Q: What does PET-MAD-S 1.6 (machine-learned potential) give for HgS2Se2Zn3 (No. 25)?
A: The bulk modulus is 63 GPa.